Q: What does r2SCAN+D3(BJ) give for Bi incorporated on the Te sublattice in monoclinic NbZrSe$_2$Te$_2$ (P2/m) (site fraction 1/8)?
A: The density of states within about 0.4 eV of the Fermi level is 0.522 states/eV per atom.

Q: What does r2SCAN give for monoclinic Al$_5$NiTi (Cm)?
A: The density of states within about 0.4 eV of the Fermi level is 0.568 states/eV per atom.

Q: What does vdW-DF3-opt1 give for a neutral La self-interstitial in tetragonal AuPt$_3$La$_2$Si$_4$ (P-4m2) (simulation box of 30 atoms)?
A: The density of states within about 0.4 eV of the Fermi level is 0.372 states/eV per atom.

Q: What does r2SCAN give for orthorhombic Ag$_5$Pt$_7$ (Pmm2)?
A: The density of states within about 0.4 eV of the Fermi level is 0.691 states/eV per atom.

Task: estimate the r2SCAN result for a neutral Co-on-Pd antisite defect in tetragonal PdCo$_2$Sc$_3$ (P4/mmm) (simulation box of 24 atoms).
Answer: density of states within about 0.4 eV of the Fermi level 0.399 states/eV per atom, spin polarisation near the Fermi level 30.04 %, net spin moment of the cell 3.472 μB and largest spin moment on one atom 1.339 μB

Task: estimate the r2SCAN result for tetragonal Cr$_5$Ta$_3$N$_4$ (P4mm) (remark: doubtful).
Answer: density of states within about 0.4 eV of the Fermi level 0.327 states/eV per atom, spin polarisation near the Fermi level -7.50 % and largest spin moment on one atom 2.500 μB

Q: What does TM give for rhombohedral AgPd$_2$RhMg$_4$ (R-3m)?
A: The density of states within about 0.4 eV of the Fermi level is 0.400 states/eV per atom.

Task: estimate the r2SCAN+rVV10 result for tetragonal Sn$_3$Mg$_4$Ba$_2$Ge (P-4m2).
Answer: density of states within about 0.4 eV of the Fermi level 0.272 states/eV per atom

Q: What does LDA give for Zn incorporated on the Sn sublattice in hexagonal Sn$_3$In$_3$Y$_{10}$ (P-62m) (site fraction 1/6)?
A: The density of states within about 0.4 eV of the Fermi level is 0.991 states/eV per atom.

Q: What does LDA give for Pb incorporated on the Sn sublattice in tetragonal SnPd$_5$Se (P4/mmm) (site fraction 1/4)?
A: The density of states within about 0.4 eV of the Fermi level is 0.589 states/eV per atom.

Task: estimate the r2SCAN result for monoclinic NiPd$_2$CoFeMn$_3$ (C2/m).
Answer: density of states within about 0.4 eV of the Fermi level 0.510 states/eV per atom, spin polarisation near the Fermi level -45.67 % and largest spin moment on one atom 3.897 μB

Q: What does rev-vdW-DF2 give for Bi incorporated on the Ir sublattice in hexagonal Al$_3$Ir (P6$_3$/mmc) (with 25% bismuth)?
A: The density of states within about 0.4 eV of the Fermi level is 0.261 states/eV per atom.

Task: estimate the HSE06 result for a neutral Mg vacancy (site 5 of 5) in Mg15Si (P-6m2) (48-atom cell).
Answer: density of states within about 0.4 eV of the Fermi level 0.346 states/eV per atom

Q: What does r2SCAN give for a neutral Ti-on-Ru antisite (site 1 of 2) in Ti8Ru3Pd (P4/mmm) (48-atom cell)?
A: The density of states within about 0.4 eV of the Fermi level is 0.928 states/eV per atom.

Task: estimate the HISS result for Cd incorporated on the Au sublattice in tetragonal Au$_2$LaGe$_2$ (I4/mmm) (site fraction 1/10).
Answer: density of states within about 0.4 eV of the Fermi level 0.188 states/eV per atom

Task: estimate the HSE06 result for rhombohedral W$_{17}$ZnN$_{18}$ (R3m) (remark: doubtful: the average over energy may be far from the value at the Fermi level itself, and can even change the other way).
Answer: density of states within about 0.4 eV of the Fermi level 0.359 states/eV per atom

Q: What does LAK give for In incorporated on the Ge sublattice in cubic Sc$_4$Ge$_3$ (I-43d) (site fraction 1/12) (remark: doubtful: the average over energy may be far from the value at the Fermi level itself, and can even change the other way)?
A: The density of states within about 0.4 eV of the Fermi level is 0.350 states/eV per atom.

Q: What does PBEsol give for a neutral missing Bi atom in hexagonal Bi$_2$RuSc$_6$ (P-62m) (simulation box of 27 atoms)?
A: The density of states within about 0.4 eV of the Fermi level is 1.082 states/eV per atom.

Task: estimate the LDA result for Cd incorporated on the Tl sublattice in monoclinic TlTe (C2/c) (site fraction 1/16) (remark: doubtful).
Answer: density of states within about 0.4 eV of the Fermi level 0.231 states/eV per atom

Q: What does HSEsol give for a neutral missing Mn atom in tetragonal Mn$_4$YBaP$_4$ (P4/mmm) (simulation box of 40 atoms)?
A: The density of states within about 0.4 eV of the Fermi level is 0.353 states/eV per atom, the spin polarisation near the Fermi level is -8.22 %, the net spin moment of the cell is 53.42 μB and the largest spin moment on one atom is 3.667 μB.

Task: estimate the HSE06 result for MoPt2Ge3 (Pmc21).
Answer: density of states within about 0.4 eV of the Fermi level 0.181 states/eV per atom

Task: estimate the r2SCAN result for trigonal Y$_2$Ge (P31m).
Answer: density of states within about 0.4 eV of the Fermi level 1.089 states/eV per atom

Task: estimate the PBEsol result for orthorhombic InBaAs (Pnma).
Answer: density of states within about 0.4 eV of the Fermi level 0.222 states/eV per atom

Q: What does LDA give for a neutral missing Lu atom in orthorhombic LuB$_2$C (Pbam) (simulation box of 32 atoms)?
A: The density of states within about 0.4 eV of the Fermi level is 0.185 states/eV per atom.

Q: What does r2SCAN give for Bi substituting for Sn in Ba2Zn2GeSn (P-6m2) (1 in 4)?
A: The density of states within about 0.4 eV of the Fermi level is 0.368 states/eV per atom.

Q: What does HSE06 give for Ga incorporated on the Au sublattice in tetragonal AuPt$_3$Sr$_2$Si$_4$ (P-4m2) (site fraction 1/4)?
A: The density of states within about 0.4 eV of the Fermi level is 0.328 states/eV per atom.

Task: estimate the optB88-vdW result for Au incorporated on the Ag sublattice in rhombohedral Ag$_2$Ba$_3$ (R-3) (site fraction 1/12).
Answer: density of states within about 0.4 eV of the Fermi level 0.875 states/eV per atom

Task: estimate the r2SCAN result for monoclinic ordered Hf$_{0.5}$Ti$_{0.5}$V$_5$ (C2/m).
Answer: density of states within about 0.4 eV of the Fermi level 1.550 states/eV per atom and highest zone-centre vibration of the computed cell 263.8 cm⁻¹

Task: estimate the HSE12 result for a neutral missing In atom in tetragonal In$_4$Ag$_3$Ba (P4/mmm) (simulation box of 32 atoms).
Answer: density of states within about 0.4 eV of the Fermi level 0.372 states/eV per atom

Q: What does r2SCAN give for Cl substituting for O in Ca6Mg2O (Fm-3m) (1 in 4)?
A: The density of states within about 0.4 eV of the Fermi level is 0.744 states/eV per atom.

Q: What does BLYP give for a neutral missing Mg atom (site 3 of 5) in hexagonal MnMg$_{15}$ (P-6m2) (simulation box of 48 atoms)?
A: The density of states within about 0.4 eV of the Fermi level is 0.475 states/eV per atom, the spin polarisation near the Fermi level is -19.89 %, the net spin moment of the cell is 10.98 μB and the largest spin moment on one atom is 3.558 μB.

Task: estimate the r2SCAN result for cubic FeMn$_7$ (Fm-3m).
Answer: density of states within about 0.4 eV of the Fermi level 0.782 states/eV per atom, spin polarisation near the Fermi level -57.70 % and largest spin moment on one atom 3.731 μB